DFT (r2SCAN) gives Al3PtSc2 (R-3m, No. 166) a calculated band gap of 0.00 eV.